The band of the scissor of CH2 bonded to two C (mixed with the antisymmetric deformation of CH3 bonded to C; one mode per cell) at the reacting site after the step O-H* + Si(nPr)Cl3 → O-Si(nPr)Cl2* + HCl on a-SiO$_{2}$ (4.1 OH/nm²) (slab model with a cell area of 1.5 nm²) was studied in r2SCAN+rVV10 (remark: not checked against measurements; one small patch, and a learned potential made the glass; the product may have lower forms), where its absolute IR intensity A per cell (E-field perpendicular to the surface) equals 0.1 km/mol.
Within PBEsol, the band of the Ge-Cl stretch of Cl bonded to Ge (one mode per cell) at the reacting site after the step SiH3Cl(g) → SiH3* + Cl* (at the two atoms of one dimer (bare Ge and bare Ge)) on Si(001)-(2×1) surface terminated with hydrogen except at the reaction site (slab model with a cell area of 2.4 nm²) (remark: not checked against measurements; the product may have lower forms) is found to have an absolute IR intensity A per cell (E-field perpendicular to the surface) of 12 km/mol.